How well do first-principles methods describe Ni3Sn-type Ti3In?

### Lattice constant c
| source | value | notes |
|---|---|---|
| GGA-PBEsol | 4.729 Å | calculated |
| r²SCAN | 4.773 Å | calculated |
| measured | 4.78 Å | D0_19 (Ni3Sn type), 298 K, X-ray diffraction |
| measured | 4.76 Å | D0_19 (Ni3Sn type), 298 K, X-ray diffraction |

### Lattice constant a
| source | value | notes |
|---|---|---|
| GGA-PBEsol | 5.829 Å | calculated |
| r²SCAN | 5.901 Å | calculated |
| measured | 5.89 Å | D0_19 (Ni3Sn type), 298 K, X-ray diffraction |
| measured | 5.92 Å | D0_19 (Ni3Sn type), 298 K, X-ray diffraction |
| measured | 5.85 Å | Ni3Sn type |